DFT results

Formula  Symmetry  Theory  Result
Ca2YIn3  P4/mmm  r2SCAN  N_3d(EF) of Ca in states/(eV·Ca atom) 0.24; N_4d(EF) of Y in states/(eV·Y atom) 0.70; N_5s(EF) of In in states/(eV·In atom) 0.037; N_5p(EF) of In in states/(eV·In atom) 0.33
EuNiB₃O₇  Cmme, No. 67  r2SCAN+U  N_5d(EF) of Eu in states/(eV·Eu atom) 0.008; N_4f(EF) of Eu in states/(eV·Eu atom) 1.75; N_3d(EF) of Ni in states/(eV·Ni atom) 0.18; N_2p(EF) of B in states/(eV·B atom) 0.003; N_2p(EF) of O in states/(eV·O atom) 0.088
Au (gold)  R3̄m, No. 166  r2SCAN  N_5d(EF) of Au in states/(eV·Au atom) 0.086
VTe₂ (vanadium(IV) telluride)  P6̄m2, No. 187  r2SCAN+rVV10  N_3d(EF) of V in states/(eV·V atom) 0.33; N_5s(EF) of Te in states/(eV·Te atom) 0.002; N_5p(EF) of Te in states/(eV·Te atom) 0.11
NdCoIn₅  P4/mmm, No. 123  r2SCAN  N_5d(EF) of Nd in states/(eV·Nd atom) 0.39; N_3d(EF) of Co in states/(eV·Co atom) 0.72; N_5s(EF) of In in states/(eV·In atom) 0.034; N_5p(EF) of In in states/(eV·In atom) 0.18
TaCoAu  Cmcm  r2SCAN  N_5d(EF) of Ta in states/(eV·Ta atom) 0.49; N_3d(EF) of Co in states/(eV·Co atom) 0.32; N_5d(EF) of Au in states/(eV·Au atom) 0.060
ScTi₂N  Cmmm, No. 65  r2SCAN  N_3d(EF) of Sc in states/(eV·Sc atom) 0.81; N_3d(EF) of Ti in states/(eV·Ti atom) 1.15; N_2p(EF) of N in states/(eV·N atom) 0.079
Sc₃RhZn₈  R3m, No. 160  r2SCAN  N_3d(EF) of Sc in states/(eV·Sc atom) 0.90; N_4d(EF) of Rh in states/(eV·Rh atom) 0.36; N_3d(EF) of Zn in states/(eV·Zn atom) 0.011